First-principles data

RbHf2Se6 (Immm) was studied in r2SCAN meta-GGA, where its net magnetic moment μ equals 0.0 μ_B/atom. Ta3Sb5O15 (Pnc2) was studied in r²SCAN+rVV10, where its theoretical band gap equals 2.3 eV. the uranium tetraaluminide(101) surface (Imma) was studied in r2SCAN meta-GGA, where its surface energy σ equals 1.4 J m⁻². Within r2SCAN meta-GGA, Co2Ir (Cm) is found to have a net magnetic moment μ of 1.4 μ_B/atom. A neutral missing In atom (v_In) in Ti2InN MAX phase (In-rich limit) was studied in DFT (PBEsol), where its ΔE_f equals 1.8 eV. Within r²SCAN+rVV10, a neutral I vacancy in LaAuI (P-3m1) is found to have a vacancy-induced Δμ_tot of 0.00 μ_B. cubic antiperovskite Sr3PbO was studied in r2SCAN meta-GGA, where its theoretical density equals 5.85 g cm⁻³, its formation energy ΔE_cp relative to the most competing phases equals -46 meV per atom and its crystal binding energy relative to isolated atoms equals 3.88 eV/atom. Within r²SCAN+rVV10, Ba2Pt2In (C2/c) is found to have a volume of 27 A^3/atom. Within r2SCAN meta-GGA, Y3C4 (P4/mnc) is found to have an E_f of -0.5 eV/atom. Within r2SCAN meta-GGA, monoclinic fergusonite-type holmium niobate (remark: 4f moments left out) is found to have a net magnetic moment μ of 0.0 μ_B/atom. ordered Hg0.25Zn0.75Te (P-43m) was studied in HSE06 hybrid DFT, where its theoretical minimum direct band gap equals 1.59 eV and its theoretical band gap including spin-orbit coupling equals 1.29 eV. the Ca2MgIrO6(011) surface (P21/c) was studied in r2SCAN meta-GGA, where its surface energy σ equals 1.4 J m⁻². PbSb2O6-type manganese antimonate was studied in r²SCAN+U, where its G-modulus equals 60 GPa and its Young's modulus equals 156 GPa. the Nb2Ni3Ga(10-12) surface (P63/mmc) was studied in r2SCAN meta-GGA, where its surface energy σ equals 2.4 J m⁻². CaAg6Al2 (P4/mmm) was studied in r2SCAN meta-GGA, where its minimum site-exchange energy of two unlike atoms equals 0.06 eV. BiInTe (Pnma) was studied in HSE06 hybrid DFT, where its theoretical minimum direct band gap equals 1.06 eV and its theoretical band gap including spin-orbit coupling equals 0.49 eV. Within r²SCAN+rVV10, the MoTe16Se7O56(22-1) surface (Cm) is found to have a surface energy σ of 0.5 J m⁻². LaNi2Si (R-3m) was studied in r2SCAN meta-GGA, where its rms Fermi velocity equals 5.47 10⁵ m/s, its plasma energy along the a direction equals 5.61 eV, its b-axis plasma frequency equals 5.61 eV and its plasma frequency along the c axis equals 3.19 eV. A Co interstitial (Co_i) in Zn3TeS2 (Cc) was studied in the study of a defect (r²SCAN, against HSE06's band edges), where its energy of formation of the defect with the Fermi energy at the gap centre, in the growth limit that favours it equals 2.03 eV and its formation energy of the interstitial with the Fermi level at midgap, referenced to the pure element equals 2.03 eV. Within r²SCAN+U+rVV10, In3CrO6 (Ia-3) is found to have a bulk modulus K of 184 GPa. Within r2SCAN meta-GGA, Sc2Zn16Ge (R3m) is found to have a volume of 15 A^3/atom. Within DFT (PBEsol), Mo3Al2Si4 (C2) is found to have a bulk modulus K of 200 GPa. Within r²SCAN+rVV10, the Sr3IrO6(111) surface (P21/c) is found to have an IP of 4.4 eV. PmAg3Te3 (R-3) was studied in r²SCAN+rVV10, where its volume equals 28 A^3/atom.